Compound, System, Method, Remark, Result
amorphous SiO2 with 4.1 OH per nm², "reaction O-H* + HfI4 → O-HfI3* + HI at a full inhibitor layer of trimethoxy(propyl)silane (bound by Si(nPr)(OMe)3 + H* → SiC5H13O2* + CH4O; 2.8 per nm²), 1.45 nm² cell, gas at 10 Pa", transition-state theory on ωB97M-V//r²SCAN+rVV10, not checked against measurements; one patch of a glass that a learned potential made; the slab has a lower form; with estimated vibrations, Arrhenius activation energy of the reaction from the adsorbed state (250 °C) 1.24 eV; log10 of the rate constant of the reaction from the adsorbed state in s⁻¹ (250 °C) 1.1; log10 of the reverse rate constant in s⁻¹ (250 °C) 12.9; log10 of the reaction probability per collision (250 °C) -11.9
bare W(110), "reaction HfI4 → HfI3* + I* at a full inhibitor layer of trimethoxy(propyl)silane (bound by Si(nPr)(OMe)3 → SiC5H13O2* + CH2O* + ½ H2; 2.0 per nm²), less one molecule per cell,, 1.48 nm² cell, gas at 10 Pa", transition-state theory on rev-vdW-DF2//r²SCAN+rVV10, not checked against measurements; its electronic state is in doubt; the reference layer relaxed to a lower form; with estimated vibrations, "Arrhenius activation energy of the reaction from the adsorbed state (250 °C) 0.34 eV; log10 of the rate constant of the reaction from the adsorbed state in s⁻¹ (250 °C) 9.8; log10 of the reverse rate constant in s⁻¹ (250 °C) 12.4; log10 of the forward rate per site in s⁻¹, ignoring the reverse reaction (250 °C) 3.9"
a-Si3N4 with 4.3 NH2/nm² and 4.3 NH/nm², "reaction [C5H9O2]* + Ru(tmm)(CO)3 → [C5H9O2]Ru(tmm)(CO)2* + CO (Ru(tmm)(CO)3 = tricarbonyl(trimethylenemethane)ruthenium) at a full inhibitor layer of pivalic acid (bound by tBuCOOH + NH2* → C5H9O2* + NH3; 3.4 per nm²), less one molecule per cell,, 1.16 nm² surface unit cell, gas-phase pressure of 10 Pa", transition-state theory on r²SCAN+rVV10, not checked against measurements; its edge-sharing tetrahedra may be unusually reactive; one patch of a glass that a learned potential made; the slab has a lower form; with estimated vibrations, Arrhenius activation energy of the reaction from the adsorbed state (250 °C) 1.88 eV; log10 of the prefactor of the reaction from the adsorbed state in s⁻¹ (250 °C) 13.5; log10 of the rate constant of the reaction from the adsorbed state in s⁻¹ (250 °C) -4.6; log10 of the reverse rate constant in s⁻¹ (250 °C) 9.9; log10 of the reaction probability per collision (250 °C) -16.3
amorphous HfO2 with 6.7 OH per 100 Å² of surface, "reaction O-H* + Ru(EtCp)2 → O-Ru(EtCp)* + EtCpH (Ru(EtCp)2 = bis(ethylcyclopentadienyl)ruthenium) at a full inhibitor layer of acetylacetone (enol) (bound by Hacac + OH* → C5H7O2* + H2O; 3.3 per nm²), 1.19 nm² surface unit cell, gas-phase pressure of 10 Pa", transition-state theory on r²SCAN+rVV10, "not checked against measurements; a higher saddle may lie on the way; a surface atom is drawn up, over an unknown barrier; an unconfirmed saddle; crowded by its periodic images; one patch of a glass that a learned potential made; with estimated vibrations", Arrhenius activation energy of the reaction from the adsorbed state (250 °C) 4.45 eV; log10 of the prefactor of the reaction from the adsorbed state in s⁻¹ (250 °C) 12.5; log10 of the rate constant of the reaction from the adsorbed state in s⁻¹ (250 °C) -30.4